A C atom (in C12H31N4W; bonded to N and 3 C; one of 2 alike) of reacted W(NtBu)2(NMe2)2 (turned into C12H31N4W (with H from the slab, on O)) on α-quartz SiO2(0001) surface at a geminal hydroxyl coverage of 9.7 nm⁻² (coverage 0.70 per nm²) was studied in PBEsol ΔSCF on r2SCAN+rVV10 geometries (remark: not checked against measurements; other products may be lower), where its core-level C 1s binding-energy shift (relative to C bonded to N and 3 C in gaseous W(NtBu)2(NMe2)2) equals 0.23 eV.